Calculated properties

When Al2PAs in P-4m2 is calculated with HSE06@PBE, the calculated lowest direct band-gap energy E_dir is 2.132 eV.